Simulation summary

crystal, symmetry, case, method, remark, result
tantalum diselenide (TaSe2), R-3m, under biaxial strain of +3% in the (0001) plane, rVV10, -, lowest zone-centre optic mode frequency (negative when imaginary) 127.9 cm^-1
Fr2BaSrF6, Fm-3m, -, PET-MAD-S 1.6 (machine-learned potential), -, lowest zone-centre optic mode frequency (negative when imaginary) -37.32 cm^-1
Fr2MoCuI6, Fm-3m, -, DFT (r2SCAN), not the ground state, lowest zone-centre optic mode frequency (negative when imaginary) -35.80 cm^-1
NiWTe, P3m1, -, optB88-vdW, -, lowest zone-centre optic mode frequency (negative when imaginary) 93.15 cm^-1
Mo2IrRh, Cmmm, -, DFT (PBEsol), -, lowest zone-centre optic mode frequency (negative when imaginary) 114.6 cm^-1; electron-phonon coupling strength λ 0.344; mean free path of electrons at 300 K 13.26 nm
CoPt3O6, Cmmm, P = 8 GPa, SevenNet-0 (machine-learned potential), not the ground state, lowest zone-centre optic mode frequency (negative when imaginary) 74.71 cm^-1
aluminum antimonide (AlSb), P42/mnm, -, sX-LDA, -, lowest zone-centre optic mode frequency (negative when imaginary) 15.61 cm^-1
SrZn2P2, P-3m1, at 6 GPa, DFT (PBEsol), -, lowest zone-centre optic mode frequency (negative when imaginary) 91.65 cm^-1; average lattice thermal conductivity at 300 K 13.14 W m⁻¹ K⁻¹; basal-plane (⊥ c) lattice thermal conductivity at T = 300 K 15.50 W m⁻¹ K⁻¹; c-axis lattice thermal conductivity at 300 K 8.433 W m⁻¹ K⁻¹; average lattice thermal conductivity of the isotopically pure crystal at 300 K 14.16 W m⁻¹ K⁻¹
Cd2STe, Pmn21, -, hybrid DFT (HSE06), -, lowest zone-centre optic mode frequency (negative when imaginary) 35.62 cm^-1
ZnO2, Pa-3, -4.5% biaxial strain in the (001) plane, DFT (PBEsol), -, lowest zone-centre optic mode frequency (negative when imaginary) 101.7 cm^-1; mean electronic dielectric constant ε∞ 4.229; n∞ (orientational average) 2.057
MgCuGa, I4mm, -, DFT (PBEsol), -, lowest zone-centre optic mode frequency (negative when imaginary) 157.5 cm^-1
LaTiPt2Zn, I-4m2, -, SevenNet-l3i5 (machine-learned potential), -, lowest zone-centre optic mode frequency (negative when imaginary) 51.98 cm^-1
Be3ZnS3Te, R3m, -, PET-MAD-S 1.6 (machine-learned potential), -, lowest zone-centre optic mode frequency (negative when imaginary) 113.5 cm^-1
Al5N2As2Sb, R3m, -, PET-OMAD-S (machine-learned potential), -, lowest zone-centre optic mode frequency (negative when imaginary) 42.28 cm^-1
Fr2Na3Cl5, C2/m, -, PET-MAD-S 1.6 (machine-learned potential), -, lowest zone-centre optic mode frequency (negative when imaginary) 37.87 cm^-1
vanadium digermanide (VGe2), I4/mmm, -, AM05, -, lowest zone-centre optic mode frequency (negative when imaginary) 175.8 cm^-1